Compound	Symmetry	Method	Computed band gap Eg [eV]
monoclinic Rb3KZn2Pb2	Pm	hybrid DFT (HSE06)	0.60